Crystal & System & Method & Remark & Mean H-Co ICOHP (added H bonded to 3 Co, in an hcp hollow) [eV] & Mean H-Co bond order ICOBI (added H bonded to 3 Co, in an hcp hollow) \\
\hline
H-adsorbed Co(0001) (θ = 14.3 H/nm², initially adsorbate-free surface) & 0.63 nm² slab cell & r²SCAN+rVV10 & from a provisional projection & -1.39 & 0.19 \\